[HSE06] zinc-blende Ge0.5Si0.5 (F-43m), C substitutional on Si (CSi): only stable charge = 0.00 e
[r²SCAN with HSE06 band edges] CuAu-I Ga0.5Al0.5As, B substitutional on Al (BAl), an ordered alloy: only stable charge = 0.00 e
[HSE06] ZnO, Be substitutional on Zn (BeZn): only stable charge = 0.00 e
[HSE06] romarchite (SnO), Mn substitutional on Sn (MnSn) (remark: this method missed its lab check): only stable charge = 0.00 e
[r²SCAN with HSE06 band edges] monoclinic Ga2O3, In substitutional on Ga (InGa), on the 4i site with 6 O neighbours at a mean 2.00 Å: only stable charge = 0.00 e
[r²SCAN with HSE06 band edges] Y3Al5O12 garnet, Er substitutional on Y (ErY): only stable charge = 0.00 e
[r²SCAN with HSE06 band edges] tetragonal PbTiO3 (P4mm), In substitutional on Ti (InTi) (remark: a further charge may be stable; this method missed its lab check): only stable charge = -1 e
[r²SCAN with HSE06 band edges] GaAs, Er substitutional on Ga (ErGa): only stable charge = 0.00 e
[r²SCAN+rVV10 with HSE06 band edges] zinc-blende InAs (F-43m), B on In's site (remark: this method missed its lab check): only stable charge = 0.00 e
[HSE06] AlN, In substitutional on Al (InAl): only stable charge = 0.00 e
[r²SCAN+rVV10 with HSE06 band edges] ordered InAs0.25P0.75 (P-43m), Sb substitutional on P (SbP), an ordered alloy: only stable charge = 0.00 e
[DD-RSH-CAM] Ge, Si substitutional (SiGe) (remark: this method missed its lab check): only stable charge = 0.00 e
[HSE06] orthorhombic Ta3N5, Nb substitutional on Ta (NbTa), on the 8f site with 6 N neighbours at a mean 2.09 Å (remark: a lower state may be missing): only stable charge = 0.00 e
[HSE06] 2H-MoSe2 (P63/mmc), W substitutional on Mo (WMo) (remark: a further charge may be stable): only stable charge = 0.00 e
[r²SCAN+rVV10 with HSE06 band edges] zinc-blende InSb (F-43m), Cr on In's site (remark: a further charge may be stable; this method missed its lab check): only stable charge = 0.00 e
[r²SCAN with HSE06 band edges] Pb2ZrTiO6 (R3m), Sb substitutional on Zr (SbZr) (remark: a further charge may be stable; this method missed its lab check): only stable charge = 1 e